DFT results

compound, symmetry, system, method, result, measured
indium gallium aluminum nitride (InGa₄AlN₆), P3m1, -, mBEEF, electron effective mass m* 0.18 mₑ, -
CaTlSbBr₂Cl₄, C2, -, PET-MAD-S 1.6 (machine-learned potential), average volume per atom 34.5 Å³ per atom, -
Ag-Zn compound AgZn₅, P6̄2m, -, HISS, average volume per atom 15.0 Å³ per atom, -
Ga2TeS, P63mc, +2.4% biaxial strain in the (0001) plane, r2SCAN+D3(BJ), strain energy per atom 9.778 meV/atom; mean biaxial stress (tension positive) 2.417 GPa, -
Ag₂Al₂S₃Se, C2, -, PBEsol+SOC, "calculated direct gap E_g,dir 1.647 eV", -
hexagonal close-packed Ar, -, P = 2 GPa, evGW0@r2SCAN, calculated band gap 13.87 eV, "Ar (fcc, Fm-3m) at ambient pressure: band gap = 14.19 eV"
SrPdAuSi2, I-4m2, -2.4% uniaxial strain along [110], PBEsol, electronic density of states near the Fermi level (within about 0.2 eV) 0.456 states/eV per atom; strain energy per atom 2.967 meV/atom; uniaxial normal stress (compression negative) -2.252 GPa, -
Ba-Ca-Zn-Cd compound BaCaZnCd, F4̄3m, -, r2SCAN, "electronic density of states near the Fermi level (within about 0.2 eV) 0.793 states/eV per atom; ⟨v_F⟩ 4.321 10⁵ m/s; Drude ħω_p (rms average over x, y and z) 3.898 eV; product of resistivity and electron mean free path, averaged over directions 17.01 10⁻¹⁶ Ω m²", -